| compound | space group | system | method | surface energy [J/m²] |
|---|---|---|---|---|
| In<sub>5</sub>Au<sub>3</sub>Sb(010) slab | Imm2 | 20.9 Å film | DFT-PBEsol | 0.69 |
| Cu<sub>8</sub>Sb(100) slab | I4/mmm | 7.8 Å film | r2SCAN+SOC | 1.36 |
| GaCuPt<sub>4</sub>(100) slab | C2/m | 5.5 Å film | DFT-PBEsol | 1.98 |
| Sc6SiTe5 | C2/m | (010) surface, 12.2 Å film | SevenNet-0 (machine-learned potential) | 0.58 |